| compound | symmetry | functional | remark | ΔE$_{mix}$ vs. R-3m Sn$_2$Te$_3$ and R-3m Sn$_2$S$_3$ [meV/atom] |
|---|---|---|---|---|
| S$_2$Sn$_6$Te$_7$ | P1, no. 1 | DFT-LDA | doubtful: it includes the strain energy of another functional's geometry | 25.96 |